Crystal; Space group; Theory; Result
C8H15N3S; P-1, triclinic; r2SCAN+rVV10; "number of electrons in occupied 3p states per S atom 4.5; centre of gravity of the occupied S 3p states with respect to the top of the valence band -1.35 eV"
CrPd5S; P4/mmm; r²SCAN; "number of electrons in occupied 3d states per Cr atom 4.8; band center ε_3d − EF of occupied Cr states -1.57 eV; number of electrons in occupied 4d states per Pd atom 9.3; band center ε_4d − EF of occupied Pd states -3.02 eV; number of electrons in occupied 3p states per S atom 4.3; band center ε_3p − EF of occupied S states -6.25 eV"
Ce2FeIr3Si4; P-4m2, tetragonal; r²SCAN; "number of electrons in occupied 5d states per Ir atom 8.0; band center ε_5d − EF of occupied Ir states -3.77 eV; number of electrons in occupied 3p states per Si atom 2.8; band center ε_3p − EF of occupied Si states -4.07 eV"
Ba5Nb5O14; P2/m; r²SCAN; "number of electrons in occupied 5p states per Ba atom 5.9; band center ε_5p − EF of occupied Ba states -13.87 eV; number of electrons in occupied 4d states per Nb atom 3.0; band center ε_4d − EF of occupied Nb states -4.62 eV; number of electrons in occupied 2p states per O atom 5.0; band center ε_2p − EF of occupied O states -5.68 eV"
In4GaSn4; P2/m, monoclinic; r²SCAN; "number of electrons in occupied 4p states per Ga atom 1.8; band center ε_4p − EF of occupied Ga states -3.50 eV; number of electrons in occupied 5s states per Sn atom 1.5; band center ε_5s − EF of occupied Sn states -6.71 eV; number of electrons in occupied 5p states per Sn atom 2.4; band center ε_5p − EF of occupied Sn states -2.89 eV"
C10H8Br2N2Pd; C2/c, monoclinic; r2SCAN+rVV10; "number of electrons in occupied 2p states per N atom 3.4; centre of gravity of the occupied N 2p states with respect to the top of the valence band -5.42 eV; number of electrons in occupied 1s states per H atom 0.7; centre of gravity of the occupied H 1s states with respect to the top of the valence band -6.15 eV; number of electrons in occupied 4d states per Pd atom 8.8; centre of gravity of the occupied Pd 4d states with respect to the top of the valence band -1.71 eV"
C13H11BrF3NO4; P-1, triclinic; r2SCAN+rVV10; "number of electrons in occupied 2p states per N atom 3.7; centre of gravity of the occupied N 2p states with respect to the top of the valence band -3.50 eV; number of electrons in occupied 4p states per Br atom 5.0; centre of gravity of the occupied Br 4p states with respect to the top of the valence band -1.82 eV; number of electrons in occupied 2p states per F atom 5.2; centre of gravity of the occupied F 2p states with respect to the top of the valence band -5.82 eV"
Rb3CeP2Se8; P21/c, monoclinic; r2SCAN+rVV10; "number of electrons in occupied 4p states per Se atom 4.6; centre of gravity of the occupied Se 4p states with respect to the top of the valence band -2.64 eV"